Q: What does RPBE give for interstitial C next to a vacancy of Al in Al2La (Fd-3m) (remark: not checked against measurements; probably only metastable against splitting into two defects)?
A: The formation energy relative to that of C's most stable site (extreme Al-rich limit, where a native defect costs no energy) is 2.28 eV, the formation energy relative to that of C's most stable site (extreme La-rich limit, where a native defect costs no energy) is 0.79 eV and the formation energy relative to that of C's most stable site (chemical potentials midway between their two extremes) is 1.37 eV.

Q: What does DFT-r2SCAN give for the V_Ru-C_i associate in orthorhombic ruthenium silicide Ru2Si (#62) (Ru vacancy at Wyckoff 4c, nearest Si neighbor at 2.45 Å) (remark: not checked against measurements)?
A: The formation energy relative to that of C's most stable site (extreme Ru-rich limit, where a native defect costs no energy) is 1.36 eV, the formation energy relative to that of C's most stable site (extreme Si-rich limit, where a native defect costs no energy) is 0.67 eV and the formation energy relative to that of C's most stable site (chemical potentials midway between their two extremes) is 1.01 eV.

Task: estimate the DFT-r2SCAN result for the V_Cu-C_i associate in orthorhombic Cu-Al compound Cu3Al (#59) (vacant Cu 4e position, a axis shorter than b) (remark: not checked against measurements; a lower pair with a displaced host atom isn't counted).
Answer: formation energy relative to that of C's most stable site (extreme Cu-rich limit, where a native defect costs no energy) 0.95 eV, formation energy relative to that of C's most stable site (extreme Al-rich limit, where a native defect costs no energy) 0.77 eV and formation energy relative to that of C's most stable site (chemical potentials midway between their two extremes) 0.86 eV

Task: estimate the DFT-PBEsol result for C_Si in hexagonal vanadium disilicide (#180) (remark: not checked against measurements).
Answer: formation energy relative to that of C's most stable site (extreme Si-rich limit, where a native defect costs no energy) 2.12 eV

Q: What does DFT-r2SCAN give for the Vac_Al-C_i associate in tetragonal vanadium trialuminide (#139) (empty 2b Al site, TiAl3-type (D0_22) structure) (remark: not checked against measurements)?
A: The formation energy relative to that of C's most stable site (extreme Al-rich limit, where a native defect costs no energy) is 1.40 eV, the formation energy relative to that of C's most stable site (extreme V-rich limit, where a native defect costs no energy) is 0.60 eV and the formation energy relative to that of C's most stable site (chemical potentials midway between their two extremes) is 1.00 eV.